Simulation summary

[r2SCAN+rVV10] BaCuSiSr [#160]: Vzz(Ba) = -11.4 ×10²¹ V/m², quadrupole asymmetry parameter for barium = 0.00, absolute value of the nuclear quadrupole coupling constant of barium = 65.0 MHz, highest Ba NQR frequency = 32.5 MHz, Vzz(Sr) = -1.84 ×10²¹ V/m², quadrupole asymmetry parameter for strontium = 0.00
[r2SCAN+U] Cr4Li3O8 [#166]: total magnetic moment per atom = 0.00 μ_B/atom
[r2SCAN+rVV10] BaS4Sn2 [#62]: effective electron mass in the c direction = 0.53 m₀, electron effective mass along [010] = 0.81 m₀, conduction-band effective mass along a = 2.4 m₀
[r²SCAN] TaTiZn [#67]: 3d orbital population per Ti atom (occupied states) = 3.0, occupied Ti 3d band center relative to the Fermi level = -1.36 eV, 5d orbital population per Ta atom (occupied states) = 4.1, occupied Ta 5d band center relative to the Fermi level = -1.76 eV, 3d orbital population per Zn atom (occupied states) = 10, occupied Zn 3d band center relative to the Fermi level = -7.55 eV
[r²SCAN] BaCuPd4Sb2 [#166]: density of states at the Fermi level = 0.60 per eV per atom
[r²SCAN] S2Sc5Si2 [#64]: Vzz(Si) = 2.65 ×10²¹ V/m², quadrupole asymmetry parameter for silicon = 0.14, Vzz(S) = 1.09 ×10²¹ V/m², quadrupole asymmetry parameter for sulfur = 0.12, absolute value of the nuclear quadrupole coupling constant of sulfur = 1.83 MHz, highest S NQR frequency = 0.918 MHz
[r²SCAN] FHOSr [#31]: conduction-band effective mass along a = 0.50 m₀, effective electron mass in the c direction = 0.51 m₀, electron effective mass along [010] = 0.53 m₀
[HSE] CaCs2PaS4 [#10]: computed Eg = 1.84 eV
[r2SCAN+rVV10] ordered Rb0.5Na0.5I [#166]: absolute value of the nuclear quadrupole coupling constant of sodium = 0.385 MHz, highest Na NQR frequency = 0.192 MHz, Vzz(I) = -0.41 ×10²¹ V/m², quadrupole asymmetry parameter for iodine = 0.00, absolute value of the nuclear quadrupole coupling constant of iodine = 6.81 MHz, highest I NQR frequency = 2.04 MHz
[HSE] AsBr6Rb3 [#14]: computed Eg = 3.87 eV
[r²SCAN] Cu2MgO8P2 [#5]: electron effective mass along [010] = 23 m₀, effective mass of electrons at an angle of 3° to the crystallographic a axis = 47 m₀
[r2SCAN+rVV10] Bi4I [C2/m]: stiffness coefficient c44 = 9.8 GPa, stiffness coefficient c55 = 10.0 GPa, stiffness coefficient c66 = 9.5 GPa, stiffness coefficient c15 = -1.0 GPa, stiffness coefficient c25 = -2.0 GPa, stiffness coefficient c35 = -4.4 GPa